compound	case	functional	remark	vertical level above valence band of Si (charge +1 to 0) [eV]	relaxation energy after the vertical transition (charge +1 to 0) [eV]	mass-weighted displacement ΔQ between the charge states (+1/0) [amu^½ Å]
N on O's site near the interface of SiO2 on Si(001)	1.3 Å from interface 2 in a-SiO2, coordinated by 2 Si	DFT-HSE06	one site in one model; one charge is only metastable; includes a wider rearrangement of the stack; this method missed its lab check; includes rebonding	1.03	1.39	20.0